First-principles data

Calculations on Ge2SnSiO8 [Pmmm] (+1% uniaxial strain along [001]) with GLLB-SC yield a calculated smallest valence-to-conduction band gap at the same k-point of 3.540 eV. With MACE-MPA-0 (machine-learned potential), we obtain for Na$_{6}$GeSO$_{8}$ [No. 141] a lowest zone-center optical phonon frequency (negative if imaginary) of 14.53 cm-1. Calculations on CuPdLa$_{2}$O$_{6}$ [No. 148] with WC (remark: doubtful: it includes the strain energy of another functional's geometry) yield a ΔH$_{f}$ of -2.14 eV per atom. With rVV10, we obtain for AgSbS$_{16}$F$_{6}$ [No. 15] (P = 1 GPa) (remark: without LO-TO splitting) a highest phonon wavenumber at q = 0 (without LO–TO splitting) of 591 cm-1.